Simulation summary

When RbInO2 (space group R3m) is calculated with r²SCAN, the lowest optical phonon at the zone centre (negative if imaginary) is 75.98 cm⁻¹, the mean lattice thermal conductivity at 300 K is 9.139 W/(m K), the lattice thermal conductivity across the c axis at 300 K is 10.94 W/(m K), the lattice thermal conductivity along the c axis at 300 K is 5.531 W/(m K) and the mean lattice thermal conductivity at 300 K with a single isotope of each element is 9.219 W/(m K).
We ran GGA-PBEsol on Ta2Mo2CN (space group No. 164) and found that its lowest optical phonon at the zone centre (negative if imaginary) is 68.82 cm⁻¹.
When CdTl4P4S (space group No. 160) (at 0.5 GPa) is calculated with GGA-PBEsol, the lowest optical phonon at the zone centre (negative if imaginary) is 24.73 cm⁻¹.
We ran rigid-ion Morse (force field) on ilmenite NiTiO3 (space group R-3) (remark: not the ground state) and found that its lowest optical phonon at the zone centre (negative if imaginary) is 162.4 cm⁻¹.
We ran LDA on ordered Al0.5Ga0.5Sb0.25As0.75 (space group No. 25) (+1.5% biaxial strain in the (001) plane) and found that its lowest optical phonon at the zone centre (negative if imaginary) is 52.74 cm⁻¹.
When 1T-SiTe2 (+2.4% biaxial strain in the (0001) plane) is calculated with LDA, the lowest optical phonon at the zone centre (negative if imaginary) is 88.45 cm⁻¹.
When K2Na2GeO4 (space group No. 12) is calculated with GGA-PBEsol, the lowest optical phonon at the zone centre (negative if imaginary) is -159.8 cm⁻¹.
When InAl3N3P (space group No. 38) is calculated with GGA-PBEsol, the lowest optical phonon at the zone centre (negative if imaginary) is 61.26 cm⁻¹.